Simulation summary

formula  symmetry  method  result
TlEuS2  R-3m  r2SCAN+rVV10  real permittivity ε′ at 633 nm 4.2; ε2 at 633 nm 1.3
Pd3HfSc2Ge3  #38  r²SCAN  Sc 3d partial density of states at the Fermi level per eV per Sc atom 0.67; Hf 5d partial density of states at the Fermi level per eV per Hf atom 1.02; Pd 4d partial density of states at the Fermi level per eV per Pd atom 0.42; Ge 4s partial density of states at the Fermi level per eV per Ge atom 0.020; Ge 4p partial density of states at the Fermi level per eV per Ge atom 0.43
C6H6KLiO7  P-1  r2SCAN+rVV10  C24 -2.5 GPa; C25 0.3 GPa; C26 -27.1 GPa; C34 0.4 GPa; C35 -0.5 GPa; C36 -3.2 GPa
Gd2NF3  #12  HSE06  calculated bandgap energy 4.16 eV